Calculations on the Sr₂Ta₂O₇(010)/Ba₂SnO₄(001) interface, coincidence cell 2 with r2SCAN+rVV10 yield a work of separation of 1.07 J/m², a shortest distance across of 2.36 Å and an interface dipole of 0.796 eV.
With r2SCAN+rVV10, we obtain for the Bi(011̄2)/Cu₂SnTe₃(010) interface a work of separation of 0.347 J/m², a shortest distance across of 3.24 Å and a contact potential of -0.534 eV.
Calculations on the CaSe(100)/YNiBi(100) interface with r2SCAN+rVV10 yield a work of separation of 0.843 J/m², a shortest distance across of 2.41 Å and an interface dipole of -1.03 eV.
With r2SCAN+rVV10, we obtain for the Pb₂ZrTiO₆(100) [perovskite (110)]/AlP(100) interface a work of separation of 2.53 J/m², a shortest distance across of 1.74 Å and an interface dipole of -1.92 eV.